{"formula": "interstitial O near the interface of ZrO2/SiO2 on Si(001)", "case": "2.3 Å into the amorphous SiO2 from interface 3, the second interface of SiO2 with ZrO2, bonded to 1 O + 1 Si at charge 0, Fermi level at the VBM of Si, against O2 molecules", "xc": "DFT-r2SCAN", "remark": "one site in one model; not checked against measurements", "formation energy (charge 0) [eV]": 0.54}
{"formula": "In-Zn-O in the amorphous phase (In:Zn at. ratio 1:1)", "case": "O atom (bonded to 3 In and 1 Zn at 1.94 to 2.24 Å), defect-free, quenched sample 6", "xc": "DFT-r2SCAN", "remark": "such values missed their lab check; a learned potential made the glass", "quadrupole coupling C_Q of ¹⁷O [MHz]": 2.59, "field-gradient asymmetry η": 0.71}
{"formula": "α-cristobalite SiO2(101) with 4.9 single silanols per nm²", "case": "V atom (in C6H18N3V; bonded to 3 N, and to O of the surface) of the adsorbed product of the step O-H* + V(NMe2)4 → O-V(NMe2)3* + HNMe2, coverage 0.61 per nm²", "xc": "PBEsol ΔSCF on r2SCAN+rVV10 geometries", "remark": "not checked against measurements; the product may have lower forms; about the mean of a spin-split line; less sure for a transition metal in a compound", "core-level V 2p3/2 binding-energy shift (relative to V bonded to O and 3 Cl in gaseous VOCl3) [eV]": -4.05}
{"formula": "bare monoclinic HfO2(001)", "case": "F atom (bonded to C; F-C 1.36 Å; one of 3 alike) of intact adsorbed hexafluoroacetylacetone (enol), coverage 0.95 per nm²", "xc": "r2SCAN+rVV10", "remark": "the surface is metastable, as it has a lower form; at best metastable, as a reacted form is lower; a bond of the surface opens", "height above the adsorbate-free surface's top heavy atom [Å]": 2.1}
{"formula": "hexagonal La2O3", "sg": "P-3m1", "case": "Hf on La's site next to a vacancy of La, charge 0, on the O site with 4 La at 2.37 to 2.45 Å", "xc": "DFT-r2SCAN", "remark": "such values missed their lab check", "initial-state O 1s binding-energy shift from the perfect crystal (mean over 2 atoms 3.5 Å from the defect's centre) [eV]": 0.11, "initial-state O 1s binding-energy shift from the perfect crystal (one atom 3.9 Å from the defect's centre, the lower in value of 2 sorts there) [eV]": -0.34, "initial-state O 1s binding-energy shift from the perfect crystal (one atom 3.9 Å from the defect's centre, the higher in value of 2 sorts there) [eV]": 0.52, "initial-state O 1s binding-energy shift from the perfect crystal (one atom 4.1 Å from the defect's centre) [eV]": -0.28, "initial-state O 1s binding-energy shift from the perfect crystal (one atom 4.5 Å from the defect's centre) [eV]": -0.39, "initial-state O 1s binding-energy shift from the perfect crystal (one atom 5.2 Å from the defect's centre) [eV]": -0.25}
{"formula": "(CH3)3CNH2 adsorbed on Ru(0001) precovered with 2,3-dimethylbutadiene at 1.3 molecules per nm²", "case": "1.59 nm² cell, dmbd: 2,3-dimethylbutadiene", "xc": "RPBE//rev-vdW-DF2", "remark": "the same calculation in rev-vdW-DF2 missed its lab check on clean surfaces", "adsorption energy (negative if bound) [eV]": -0.12}
{"formula": "a regular Si-Si bond with added F near the interface of SiO2 on Si0.75Ge0.25(001) strained to Si", "case": "1.6 Å into the Si0.75Ge0.25 from interface 1", "xc": "HISS", "remark": "one site in one model; not checked against measurements", "passivation reaction energy (negative if exothermic) exchanging atoms with F2 molecules (Fermi level at mid-gap of Si0.75Ge0.25) [eV]": -3.25, "passivation reaction energy (negative if exothermic) from HF, releasing 1/2 H2 (Fermi level at mid-gap of Si0.75Ge0.25) [eV]": -0.21}
{"formula": "gas-phase reaction Hf(NH2)F3 + NH3 → Hf(NH2)2F2 + HF", "xc": "collision-limit rate theory on ωB97M-V//ωB97X-D3(BJ)", "remark": "this method missed its lab check on rates; no saddle was found, and the real rate may be far lower", "log10 of an upper bound on the rate constant in cm³ molecule⁻¹ s⁻¹ (100 °C, high-pressure limit)": -25.1, "log10 of an upper bound on the rate constant in cm³ molecule⁻¹ s⁻¹ (200 °C, high-pressure limit)": -21.7, "log10 of an upper bound on the rate constant in cm³ molecule⁻¹ s⁻¹ (300 °C, high-pressure limit)": -19.5, "log10 of an upper bound on the rate constant in cm³ molecule⁻¹ s⁻¹ (400 °C, high-pressure limit)": -17.9}
{"formula": "W(110), with half a layer of O in threefold hollows (2×1)", "case": "band of the rock of CH3 bonded to N (the highest in wavenumber of 3 such; one mode per cell) at the reacting site after the step SiMe3(NMe2) → SiMe3* + NMe2*, 1.1 nm² cell", "xc": "r2SCAN+rVV10", "remark": "not checked against measurements; the product may have lower forms", "infrared intensity (per cell, field normal to the surface) [km/mol]": 2.4}
{"formula": "single Se atom with free-standing graphene containing one Stone-Wales defect", "case": "where it lands", "xc": "r2SCAN+rVV10", "remark": "bonds of the sheet break open; new bonds form within the sheet; the atom heals the defect", "distance from the sheet's mid-plane [Å]": 3.08, "Bader charge of Se [e]": -0.06, "magnetic moment in the PAW sphere of Se [μB]": 1.07, "shortest distance from the guest Se to the sheet's C [Å]": 3.15, "largest displacement of an atom of the sheet [Å]": 0.97, "net spin moment [μB]": 2}
{"formula": "amorphous In-Ga-Zn-O (In:Ga:Zn = 1:1:2)", "case": "O atom (bonded to 1 In, 1 Ga and 1 Zn at 1.80 to 2.10 Å) (the lower in coupling of 2 such), defect-free, quenched sample 8", "xc": "DFT-r2SCAN", "remark": "such values missed their lab check; a learned potential made the glass", "quadrupole coupling C_Q of ¹⁷O [MHz]": 4.43, "field-gradient asymmetry η": 0.47}
{"formula": "BN", "sg": "F-43m, no. 216", "case": "Mg_B–H_i pair, charge -1, spin 1/2, about C3v symmetry, nucleus: H with 3 B at 1.61 Å, 1 Mg at 1.67 Å and 3 N at 1.83 Å, part of the defect and with the most spin", "xc": "DD-PBE0 on HSE06 geometries", "remark": "this charge is never the stable one", "isotropic ¹H hyperfine coupling a [MHz]": 1325, "axial ¹H hyperfine coupling b (A∥ = a + 2b) [MHz]": 1.62, "net spin on the atom (in its Voronoi cell) [electrons]": 0.506}
{"formula": "antipolar orthorhombic (Pbca) Hf0.25Zr0.75O2 doped with 6.25 cat.% Mg, charge-compensated by oxygen vacancies on 3.12% of the O sites", "case": "stress-free, one quasi-random Zr23Hf7Mg2O62 cell", "xc": "DFT-r2SCAN", "remark": "not checked against measurements", "shortest edge of the pseudocubic cell [Å]": 5.040, "middle edge of the pseudocubic cell [Å]": 5.113, "longest edge of the pseudocubic cell [Å]": 5.221}
{"formula": "one Nb adatom at the A step of Pd(111), the step with a square microfacet", "xc": "RPBE", "remark": "the same calculation in r2SCAN+rVV10 missed its lab check on barriers; the adatom is metastable, as it's lower once it enters or rearranges the surface; the slab's magnetism may be an artefact", "barrier for descending the step by a hop, from its upper edge [eV]": 1.560}
{"formula": "AbC BaC-stacked antiparallel heterobilayer of CdI2-type ZnBr2 (top) and SnSe2 (bottom)", "case": "sites lettered from the bottom, anions in capitals, strained to a common lattice", "xc": "rev-vdW-DF2", "remark": "not checked against measurements", "valence band maximum relative to the vacuum above [eV]": -5.966, "conduction band minimum relative to the vacuum above [eV]": -5.332}
{"formula": "(10-10) surface of AlN, capped with one NH2 per top-layer Al and one H per top-layer N, in which 6.5 NH2 per nm² have been replaced by Br", "case": "reaction NH2(surface) + 1/2 Br2(g) → Br(surface) + 1/2 N2(g) + H2(g), 0.93 nm² cell", "xc": "rev-vdW-DF2//r2SCAN+rVV10", "remark": "not checked against measurements", "mean reaction energy (from zero up to this coverage) [eV]": -0.17}
{"formula": "amorphous In-Ga-Zn oxide (In:Ga:Zn = 4:1:1)", "case": "O atom (bonded to 2 In and 1 Ga; 3.09 Å from the defect) at an O vacancy with one H 4.2 Å away (charge -1; as H on metal; the missing O was bonded to 1 In and 2 Ga; the metals nearest to the vacant site are Zn at 1.7 Å, In at 1.8 Å, In at 2.3 Å, In at 2.4 Å and Ga at 3.5 Å)", "xc": "DFT-r2SCAN", "remark": "not checked against measurements; a learned potential made the glass; metals trap two of the electrons, and in HSE06 such forms are almost never as stable as charge +1; without the cell's charged background, about 0.2 eV higher per unit of positive charge; with the core hole its sign may differ", "initial-state O 1s binding-energy shift (relative to its element's mean in the defect-free film) [eV]": -0.10, "initial-state O 1s binding-energy shift (relative to the same atom without the defect) [eV]": 0.34}
{"formula": "otherwise bare InN(10-10)", "case": "reaction Ga(CH3)3(g) + NH2* → NH(Ga(CH3)2)* + CH4(g) (exchange with a surface group; the two bonds swap partners) at a surface In atom, a neighbouring N bears H, 1.61 nm² cell", "xc": "rev-vdW-DF2//r2SCAN+rVV10", "remark": "not checked against measurements; a barrierless path may exist; a higher saddle may lie on the way; a lower path may exist; the surface rearranged as it relaxed", "activation barrier (from the adsorbed state) [eV]": 2.20, "transition-state energy (relative to the separated reactants) [eV]": 0.58, "reverse barrier (from the adsorbed products) [eV]": 1.58}
{"formula": "clean (100) surface of copper", "case": "C atom (in CH3; bonded to 3 H, and to 2 Cu of the surface) of the adsorbed product of the step AlMe3 → AlMe2* + Me*, coverage 0.99 per nm²", "xc": "PBEsol ΔSCF on r2SCAN+rVV10 geometries", "remark": "not checked against measurements; the product may have lower forms", "core-level C 1s binding-energy shift (relative to C bonded to 3 H and Al in gaseous AlMe3, after adding the adsorbate-free surface's work function) [eV]": -1.44}
{"formula": "zinc-blende GaP", "case": "Si_Ga–Vac_Ga pair, charge 0, Cs symmetry, local vibrational mode: the highest of 4, mainly a stretch of P-Si", "xc": "RPBE at r2SCAN's lattice", "remark": "the ground state's spin is unsure", "harmonic wavenumber (64-site cell, one k-point) [cm-1]": 469}
{"formula": "reaction Ni(CO)4* → Ni(CO)3* + CO* on Ni/Si-terminated NiSi(111) precovered with 4.3 I per nm²", "case": "1.16 nm² cell", "xc": "optB88-vdW//rev-vdW-DF2", "remark": "the same calculation in rev-vdW-DF2 missed its lab check on clean surfaces' barriers", "activation barrier from the adsorbed reactant [eV]": 0.62, "energy of the transition state relative to the gas-phase reactant [eV]": 0.10}
{"formula": "RuTi intermetallic", "sg": "Pm-3m, no. 221", "case": "Au dissolved, rich limits set by the pure elements or spontaneous vacancies, ignoring other compounds", "xc": "RPBE on r2SCAN geometries", "remark": "the same calculation in r2SCAN missed its lab check; may not be converged with the cell's size; this route is in doubt", "equilibrium activation energy of diffusion by Ti vacancies, from its most stable site (Ru-rich) [eV]": 4.57, "equilibrium activation energy of diffusion by Ti vacancies, from its most stable site (Ti-rich) [eV]": 8.14}
{"formula": "intermediate 2 of the Si(NH2)3-NH2 + NH3 reaction (Si–N cleavage, aqueous, silicon nitride cluster model)", "case": "3 further explicit waters, etchant at 1 mol/L, associative path; at this point: adduct", "xc": "B3LYP-D4/C-PCM", "Si-N distance (bond to the leaving group) [Å]": 1.945}
{"formula": "wz-AlN:Ca,Hf with 16.7% Ca and 16.7% Hf as percentages of all cation sites", "case": "(0001) film at -2% biaxial strain, one quasi-random Al32Ca8Hf8N48 cell, lowest unconstrained path found for polarization reversal in 48 formula units", "xc": "DFT (LDA)", "remark": "not checked against measurements", "switching barrier [meV per formula unit]": 40.2}